We ran DFT-r2SCAN on Zr3CO (R-3) and found that its density of states within about 0.2 eV of the Fermi level is 0.407 states/eV per atom.
We ran DFT-PBEsol on Ga$_3$Al$_2$N$_4$As (Cm) and found that its density of states within about 0.2 eV of the Fermi level is 0.049 states/eV per atom.
We ran DFT-HSE06 on Ba2In3GaO8 (P3) and found that its calculated smallest direct gap is 3.183 eV and its hole mass (harmonic mean over directions) is 0.979 m_e.
When C$_{14}$H$_{24}$Si$_2$ (C2/m) (at 2 GPa) is calculated with AK13, the calculated band gap is 5.01 eV.
When TaNb$_2$Ni$_2$Al$_7$ (Cm) (+1.5% uniaxial strain along [010]) is calculated with DFT-r2SCAN, the longest distance from Al to its first shell of neighbours is 3.018 Å and the mean transverse strain is -0.326 %.
We ran DFT-PBEsol on NiCo$_6$Al (P4/mmm) and found that its volume is 10.6 Å³/atom.
When Pt2PdFe3 (P3m1) is calculated with DFT-r2SCAN, the volume is 13.9 Å³/atom.
When YPd$_5$Al$_4$ (P4/mmm) (-1.5% uniaxial strain along [100]) is calculated with r2SCAN+SOC (remark: doubtful: the k-mesh, or the interpolation on it, may be too coarse), the energy relative to the unstrained cell is 1.422 meV/atom and the uniaxial stress, positive in tension is -1.938 GPa.